First-principles data

Compound	Symmetry	Case	Functional	Result	measured
rock-salt BaTe	Fm-3m	-	r²SCAN+rVV10	ρ_calc 5.10 g cm⁻³; E_hull (compound itself excluded from the hull) -314 meV per atom; E_coh 4.48 eV/atom	density 5.13 g/cm³ (298 K), cohesive energy 707 kJ/mol (heats of formation)
CoMnO2	Pna21	-	r²SCAN+U	ρ_calc 4.80 g cm⁻³	-
β-Ag2Te	-	no spin	r²SCAN+rVV10	ρ_calc 8.22 g cm⁻³; E_coh 2.99 eV/atom; electronic DOS g(EF) 0.005 per eV per atom	Ag2Te (P21/c): cohesive energy 2.82 eV per atom (heats of formation); Ag2Te (hessite, P21/c): density 8.5 g/cm³
Ho2ReIrB4	Pmn21, no. 31	-	GGA-PBE	ρ_calc 12.44 g cm⁻³; E_hull (compound itself excluded from the hull) 35 meV per atom; electronic DOS g(EF) 0.33 per eV per atom	-
roquesite (CuInS2)	-	-	r²SCAN	ρ_calc 4.75 g cm⁻³; E_hull (compound itself excluded from the hull) -42 meV per atom; E_coh 3.69 eV/atom	density 4.75 g/cm³ (chalcopyrite)
Cd4MnTe5	I-4, no. 82	-	r²SCAN+rVV10	ρ_calc 5.60 g cm⁻³; E_hull (compound itself excluded from the hull) 5 meV per atom; E_coh 2.65 eV/atom	-
TbGaF6	Imma, no. 74	-	GGA-PBE	ρ_calc 3.33 g cm⁻³; E_hull (compound itself excluded from the hull) 20 meV per atom	-
RbAgO	I4/mmm, no. 139	-	r²SCAN	ρ_calc 4.75 g cm⁻³; E_hull (compound itself excluded from the hull) -71 meV per atom; E_coh 3.01 eV/atom	-